Simulation summary

Crystal & Space group & Case & Method & Mean atomic volume [Å³ per atom] \\
\hline
Rh₂Sc₅ & C2/c, No. 15 & - & r²SCAN & 21.1 \\
Bi₃TlSi₆O₁₈ & P3, No. 143 & spin polarization neglected & r2SCANh & 13.5 \\